{"compound": "InGaPAs", "space_group": "P3m1", "system": "(11-20) surface, 4.1 Å film", "method": "PBE", "surface energy [J/m²]": 0.4}
{"compound": "monoclinic Cd3Ga2GeO8", "space_group": "Cm, #8", "method": "r2SCAN", "remark": "doubtful", "hole mass (harmonic mean over directions) [m_e]": 1.286}
{"compound": "tetragonal CoFe4(001) surface", "space_group": "I4/mmm, #139", "system": "14.1 Å thin film", "method": "MACE-MPA-0 (machine-learned potential)", "surface energy [J/m²]": 2.7}
{"compound": "tetragonal GeSiW(100) surface", "space_group": "P4/nmm, #129", "system": "8.1 Å thin film", "method": "PBEsol", "density of states within about 0.2 eV of the Fermi level [states/eV per atom]": 0.559}
{"compound": "orthorhombic Br2CuLi(100) surface", "space_group": "Pmn21, #31", "system": "4.0 Å thin film", "method": "PBEsol", "ionization potential [eV]": 5.4}
{"compound": "trigonal SSeW", "space_group": "P-3m1, #164", "system": "sheet, number of layers: 3", "method": "LDA", "remark": "doubtful", "ionization potential [eV]": 5.4}
{"compound": "marcasite-type FeP2", "space_group": "Pnnm, #58", "method": "PBEsol", "volume [Å³ per atom]": 12}
{"compound": "monoclinic AlAs2In2P(010) surface", "space_group": "Cm, #8", "system": "8.4 Å thin film", "method": "RPBE+D3", "remark": "doubtful: it includes the strain energy of another functional's geometry", "surface energy [J/m²]": 0.7}
{"compound": "monoclinic NbO7ScY2(010) surface", "space_group": "Cm, #8", "system": "9.6 Å thin film", "method": "PBE", "electron affinity [eV]": 1.9}
{"compound": "tetragonal Ge2W", "space_group": "I4/mmm, #139", "method": "PBE", "lattice constant a [Å]": 3.341, "lattice constant c [Å]": 8.288, "measured": "a = 3.337, c = 8.276 Å (MoSi2 type, W-rich limit of homogeneity range, quenched from 77 kbar synthesis, X-ray powder diffraction)"}
{"compound": "trigonal Ag3BiCa3P2", "space_group": "P3, #143", "system": "Ge_P (next to 3 Ag and 6 Ca), 1-in-6 replacement", "method": "PET-OMAD-S (machine-learned potential)", "substitution energy [eV]": 1.0}
{"compound": "trigonal ordered InSe0.75S0.25", "space_group": "P3m1, #156", "system": "In_S⁰, 32 atoms per supercell", "method": "r2SCAN+D3(BJ)", "mean outward shift of the defect site's first shell of neighbours [Å]": 0.004, "largest shift of a host atom [Å]": 0.111}